First-principles data

an independent-particle absorption spectrum (r2SCAN, shifted to HSE06's gap) gives MoCa₂O₅ [C2] (gap: HSE06, wavelength: 589, thickness: 500) a computed optical absorption edge minus bandgap of 0.13 eV, a refractive index at 589 nm of 2.01 and a birefringence at 589 nm of 0.164. a calculation of Ce³⁺'s light (r2SCAN+U ΔSCF and a learned potential's force constants) predicts that Sr₃K₂Br₈ [C2/m] has a width of each of the two Ce³⁺ emission bands at 300 K of 134 meV. DD-r2SCANH with spin-orbit coupling predicts that Ruddlesden-Popper barium orthostannate [I4/mmm] has a difference between the lowest direct and fundamental band gaps (E_dir − Eg) in DD-r2SCANH of 0.32 eV. r2SCAN with independent particles and HSE06's gap predicts that TlCu₇P₁₆ [P1] (gap: HSE06, wavelength: 589, thickness: 500) has a variation of the optical absorption onset with polarisation of 0.06 eV, an α at λ = 589 nm of 23.20 per μm, a theoretical maximum solar cell efficiency for a film 500 nm thick of 11.7 % and an independent-particle electronic dielectric constant of 14.98. r2SCAN+rVV10 predicts that AlLu₄N₃ [P6₃/mmc] has an enthalpy of formation of -1.7 eV atom⁻¹. DFT (r2SCAN) predicts that Sc2CuSi [P21/m] has a ρ of 4.18 g cm⁻³, a formation energy with respect to competing phases of 111 meV per atom, a cohesive energy of 4.66 eV atom⁻¹ and a density of states at the Fermi level of 0.54 per eV per atom. r2SCAN+rVV10 gives Th₃AsN₃ [R3̄] an enthalpy of formation of -1.8 eV atom⁻¹. DFT (r2SCAN) predicts that ZnSrGe₂ [Cmcm] has a lowest antisite pair formation energy of 0.30 eV. DFT (r2SCAN) predicts that AgCaO₂ [C2/m] has an atomic volume of 13 Å³/atom. RPA, on RPBE's structures gives the (001) surface plane of GaPt₆Pr₂ [C2/m] a CO adsorption energy (RPA) of -0.58 eV. DFT (r2SCAN) predicts that NbZrC [Pnma] has a shear modulus G of 110 GPa and a Young's modulus of elasticity of 275 GPa. DFT (r2SCAN) gives BiScO3 [C2/c] a high-frequency dielectric constant ε∞ (r2SCAN) of 5.27. DFT (r2SCAN) gives Al₄La₃Si₆ [P3̄m1] a net spin moment of 0.0 μB/atom. DFT (r2SCAN) predicts that the (010) surface plane of WScB₄ [Pbam] has a γ_surf of 2.9 J m⁻². the study of adsorption in HSE06+D4 (starting from r2SCAN's structures) gives the (100) surface plane of BeCd₃Te₄ [P4̄3m] an oxygen adsorption energy E_ads at the HSE06-D4 level of 1.10 eV, a sulfur adsorption energy E_ads at the HSE06-D4 level of 0.40 eV and a difference in adsorption energies ΔE_ads(O) − ΔE_ads(S) from D4-corrected HSE06 of 0.70 eV. DFT (r2SCAN) predicts that the (1-20) surface of Hf11N12 [P-1] has a WF of 2.5 eV. DFT (r2SCAN) predicts that MnSb2O4 [P42/mbc] has a bulk modulus K of 47 GPa. r2SCAN+rVV10 predicts that CuNa₂P [Cmcm] has a bulk modulus K of 39 GPa. DFT (r2SCAN) gives Ta₃Si₄ [I4/mmm] a net spin moment of 0.0 μB/atom. r2SCAN+U, with HSE06's ε∞ predicts that MoLaO₄ [C2/c] has a highest zone-centre vibrational frequency including the LO shift of 822 cm^-1. r2SCAN+rVV10, against HSE06's band edges predicts that an interstitial hydrogen atom (Hᵢ) in Bi₃TbS₆ [P2₁/m] (remark: 4f levels left out) has a deepest defect level measured from the nearest band edge of 0.48 eV, a donor energy level below the bottom of the conduction band of 0.48 eV and an EA − EV of 1.31 eV. DFT (r2SCAN) gives a neutral vacancy on the zinc sublattice (VZn) in ZnCu₂SiTeSe₃ [P1] (Zn-rich growth conditions) a formation energy E_f of 1.5 eV. r2SCAN+U ΔSCF, scaled to measurement gives calcium scandate [Pnma] an estimated energy of the first Ce³⁺ 4f–5d absorption band of 2.67 eV. hybrid DFT (HSE06) predicts that Ti₂SrRaO₆ [P4/mmm] has a net spin moment of 0.0 μB/atom. DFT (r2SCAN) gives RuDy₂Ge₂ [C2/m] (remark: 4f moments left out) a net spin moment of 0.0 μB/atom. r2SCAN+rVV10 predicts that InTl₃O₆ [R3̄] has a ρ of 9.54 g cm⁻³, a formation energy with respect to competing phases of 19 meV per atom and a cohesive energy of 3.74 eV atom⁻¹. DFT (r2SCAN) gives TaTi₁₅Hf₈O₄₈ [Cm] (remark: the magnetic order is undecided) a net spin moment of 0.0 μB/atom. DFT (r2SCAN) predicts that orthorhombic dinickel germanide has a lowest antisite pair formation energy of 2.20 eV. DFT (r2SCAN) predicts that MnGe15Te8Se8 [P1] has an atomic volume of 26 Å³/atom. hybrid DFT (HSE06) gives InCdPSe [Pmn2₁] a computed minimum vertical gap between the valence and conduction bands of 1.34 eV and a computed band gap with SOC of 1.29 eV. DFT (LDA) predicts that In₂Zn₅S₈ [I4̄m2] has a shear modulus G of 30 GPa and a Young's modulus of elasticity of 77 GPa. DFT (r2SCAN) predicts that zinc orthotitanate [Imma] has a computed minimum vertical gap between the valence and conduction bands of 2.08 eV. When Zn2TiO4 (cubic inverse spinel, Fd-3m) is measured, the optical gap is 3.44 eV (direct Tauc plot, phase assigned within multiphase powder, diffuse reflectance Tauc plot).